Calculated properties

Crystal & Case & Method & Remark & log10(net TOF / s⁻¹) at 150 °C, without competing reactions & log10(net TOF / s⁻¹) at 250 °C, without competing reactions & log10(net TOF / s⁻¹) at 350 °C, without competing reactions \\
\hline
amorphous SiO₂ film surface with an areal OH density of 4.1/nm² & reaction O-[C3H9Si]* + Ru(dmpd)2 → O-Ru(dmpd)* + [C3H9Si]dmpd (Ru(dmpd)2 = bis(2,4-dimethylpentadienyl)ruthenium) at a full inhibitor layer of (dimethylamino)trimethylsilane (bound by SiMe3(NMe2) + H* → SiC3H9* + C2H7N; 2.8 per nm²), less one molecule per cell,, at a gas pressure of 10 Pa, in a 1.45 nm² simulation cell & transition-state theory on rev-vdW-DF2//r2SCAN+rVV10 & not checked against measurements; from a constrained structure, not a true saddle; one patch of a glass that a learned potential made; the final products' energy is unknown; the slab has a lower form; with estimated vibrations & -28.8 & -23.5 & -19.9 \\